PBEsol gives CdSnTe3 [R3m] (uniaxially strained by +4.5% along [1-100]) a density of states N(E) averaged over approximately E_F ± 0.2 eV of 0.591 states/eV per atom. SCAN predicts that Co2TiAl4 [Cm] (uniaxially strained by -1.5% along [001]) has a density of states N(E) averaged over approximately E_F ± 0.2 eV of 0.548 states/eV per atom. PW91 gives Nb2CSi [Pmmn] a density of states N(E) averaged over approximately E_F ± 0.2 eV of 0.553 states/eV per atom. PBEsol predicts that VC [Fm-3m] (on the lattice of TiC) has a density of states N(E) averaged over approximately E_F ± 0.2 eV of 0.653 states/eV per atom and a mean Fermi velocity ⟨v_F⟩ of 4.171 10⁵ m/s. PW91 gives NiSi2 [Fm-3m] (+2% biaxial strain in the (001) plane) a density of states N(E) averaged over approximately E_F ± 0.2 eV of 0.294 states/eV per atom and a mean Fermi velocity ⟨v_F⟩ of 6.727 10⁵ m/s. PBEsol gives Ti2TaNi2PdGe3 [Amm2] ((001)-plane biaxial strain: -1.5%) (remark: doubtful: the average over energy may be far from the value at the Fermi level itself, and can even change the other way) a density of states N(E) averaged over approximately E_F ± 0.2 eV of 0.524 states/eV per atom. SCAN gives Ga2NP [P3m1] ((0001)-plane biaxial strain: -1%) a density of states N(E) averaged over approximately E_F ± 0.2 eV of 0.075 states/eV per atom. rev-vdW-DF2 gives SbB2N3 [Fmm2] (remark: doubtful) a density of states N(E) averaged over approximately E_F ± 0.2 eV of 0.157 states/eV per atom. PBEsol gives ZnIn [C2/m] a density of states N(E) averaged over approximately E_F ± 0.2 eV of 0.344 states/eV per atom, a Hill shear modulus of 17.91 GPa, an E_VRH of 48.49 GPa, an isotropically averaged Drude plasma energy of 10.05 eV, a bulk resistivity × MFP, directional mean of 7.352 10⁻¹⁶ Ω m² and a ν_VRH of 0.354. PW91 predicts that ordered TiSi0.75Ge0.25 [P2/m] ((001)-plane biaxial strain: -1.2%) has a density of states N(E) averaged over approximately E_F ± 0.2 eV of 0.534 states/eV per atom. revPBE predicts that Ba2AsTaO6 [P4/mmm] has a density of states N(E) averaged over approximately E_F ± 0.2 eV of 0.051 states/eV per atom. PBEsol predicts that Li4CuAsF3 [P6/mmm] (at 4.5 GPa) has a density of states N(E) averaged over approximately E_F ± 0.2 eV of 0.426 states/eV per atom.